Simulation summary

| Formula | Symmetry | Theory | Density of states within about 0.2 eV of the Fermi level [states/eV per atom] |
|---|---|---|---|
| Pd2AgAuZn | Cmcm | HSE12s | 0.222 |